Calculated properties

We ran mBEEF on Vac_N^{0} (next to 3 Al and 1 Ga) in GaAl6N3P4 (space group R3m) (42 atoms per supercell) and found that its calculated E_LUMO − E_HOMO is 0.000 eV.

When Ca_Sc in KScTi2O6 (space group C2/c) (1-in-4 replacement) is calculated with r²SCAN0, the calculated E_LUMO − E_HOMO is 3.040 eV, the total spin magnetic moment of the cell is 1 μ_B and the max. atomic spin moment m_s is 0.488 μ_B.